Within DFT-PBEsol, a (10-10) film of Ti6NiAs2 (about 12 Å thick (on the ordered crystal's own axes), with Nb for the outermost Ti) is found to have a calculated E_gap of 0.00 eV.